chalcopyrite cadmium tin diphosphide
functional: r2SCAN+rVV10
bulk modulus: 68 GPa